Simulation summary

Formula; Functional; Remark; Energy of the segregated solute minus that at its most stable site in bulk Cu [eV]
In diffusion in fcc Cu along the Σ3 (111) symmetric tilt grain boundary with tilt axis [1-10]; RPBE; the same calculation in r2SCAN missed its lab check; 0.01